DFT results

BEEF-vdW on rescaled rev-vdW-DF2 geometries gives Sn in place of one Al atom 4.0 Å below the Al-terminated Al3Ti(110) surface (remark: the same calculation in rev-vdW-DF2 missed its lab check on pure metals) a substitution energy (Sn taken from solid α-Sn, Al returned to solid Al) of 0.73 eV.

ωB97M-V//ωB97X-D3(BJ) gives gaseous MnO(OH)2⁻ (anion of: dihydroxooxomanganese) a ground-state spin multiplicity of 5.

PBEsol on HSE06 geometries predicts that a vacancy of O in Si2N2O (space group Cmc21) (charge +1, spin 1/2, about Cs symmetry, nucleus: Si with 1 O at 1.62 Å and 3 N at 1.71 to 1.75 Å, 3.0 Å from the atom with the most spin, mean of 2 alike) (remark: this charge is never the stable one; the isotropic part lacks core polarization) has an isotropic ²⁹Si hyperfine coupling a of -8.16 MHz and an axial ²⁹Si hyperfine coupling b (A∥ = a + 2b) of -0.92 MHz.

r2SCAN on HSE06 geometries predicts that a B-site vacancy paired with a N-site vacancy in boron nitride (space group F-43m) (net charge +2, S = 1 spin state, roughly trigonal (C_3v)) (remark: such values missed their lab check; not corrected for spin contamination) has a zero-field splitting D (spin-spin part only) of 4101 MHz and a size of the zero-field splitting E (spin-spin part only) of 0.00 MHz.

DFT (r2SCAN) predicts that fluorine incorporated in place of oxygen in an amorphous In-Ga-O network (In-to-Ga ratio of 1 to 1) (O site, original bond lengths 1.83 Å (Ga), 2.09 Å (In), 2.10 Å (In), Fermi energy at the CBM, relative to ½F2 and ½O2) (remark: a learned potential made the glass; not checked against measurements; one site in one model; in a larger cell the conduction band may take its electrons; the ion has left its site, so it's more like an interstitial near a neutral vacancy) has a formation energy (charge -1) of 0.86 eV.

r2SCAN with a full core hole predicts that the mean spectrum of 8 random O atoms in amorphous In-Ga-Zn oxide (In:Ga:Zn = 1:1:2) (defect-free, quenched sample 2, 1 eV broadening, energy scale calibrated to ZnO's measured peak) (remark: not checked against measurements; a learned potential made the glass) has a peak cross-section of the O K-edge absorption (the only peak) of 0.91 Mb.

ωB97M-V//r2SCAN+rVV10 predicts that C2H6 on the hydroxylated (-111) facet of monoclinic-phase ZrO2 bearing 4.5 bridging OH nm⁻² (intact molecule, surface coverage 0.75 nm^-2) (remark: not checked against measurements) has an adsorption energy (negative if bound) of -0.41 eV.

LAK on r2SCAN geometries gives an H atom (neighbours Ga at 1.57 Å (which has 3 O), Ga at 2.10 Å (4 O); nearest O at 2.46 and 2.71 Å) at interstitial H (charge -1; as H on metal; nearest metals Ga at 1.6 Å, Ga at 2.1 Å, Ga at 3.0 Å, Ga at 3.1 Å and Zn at 3.3 Å) in amorphous oxide of Ga and Zn in the atomic ratio 5:1 (remark: such values missed their lab check, which had only other elements; a learned potential made the glass; usually not the lowest form at this charge; includes a lasting rearrangement of the glass) a quadrupole coupling C_Q of ²H of 0.076 MHz and a field-gradient asymmetry η of 0.25.